{"formula": "AgGeSb", "sg": "P6_3mc, #186", "xc": "WC", "remark": "doubtful", "density of states within about 0.2 eV of the Fermi energy [states/eV per atom]": 0.461}
{"formula": "V4GaSiC2", "sg": "P-6m2, #187", "xc": "HSE06", "E_f [eV/atom]": -0.7}
{"formula": "Sc3NiAl5", "sg": "P-62m, #189", "xc": "r²SCAN", "ρab (phonon-limited, 300 K) [uOhm cm]": 18.12, "phonon contribution to the c-axis resistivity at 300 K [uOhm cm]": 22.62, "electron-phonon coupling constant λ": 0.176, "mean free path of electrons at 300 K [nm]": 12.32}
{"formula": "3R-copper aluminum oxide", "case": "(11-20) in-plane biaxial strain of -3%", "xc": "GGA-PBEsol", "calculated lowest direct bandgap [eV]": 2.495}